## zirconium nickel silicide (Zr<sub>2</sub>NiSi<sub>3</sub>) (Fmmm)
GGA-PBEsol results
density of electronic states g(E) within roughly 0.4 eV on either side of the Fermi level: 0.282 states/eV per atom

## La<sub>4</sub>Zr<sub>3</sub>TiBi<sub>2</sub>Sb<sub>2</sub> (C2)
GGA-PBEsol results
mean atomic volume: 27.2 Å³ per atom

## calcium niobium nitride (Ca<sub>2</sub>NbN<sub>3</sub>) (C2/c), -3% biaxial strain in the (010) plane, other dimensions held
r²SCAN results
electron effective mass: 0.90 m_0

## hafnium molybdenum carbide (HfMo<sub>2</sub>C<sub>2</sub>) (R-3m)
r²SCAN results
theoretical band-gap energy: 0.00 eV

## Sc6TeSe4 (C2/m)
r2SCAN+rVV10 results
heat of formation: -1.55 eV atom⁻¹

## PtCu (Pm-3m)
r²SCAN results
mean atomic volume: 13.4 Å³ per atom

## Zn<sub>3</sub>AsCl<sub>3</sub> (Pm)
HSE results
mean atomic volume: 26.3 Å³ per atom

## kesterite-type CZTSe, +4.5% shear strain between [100] and [001]
SOGGA results
E<sub>strained</sub> − E<sub>unstrained</sub>: 4.946 meV/atom
shear stress τ: 1.583 GPa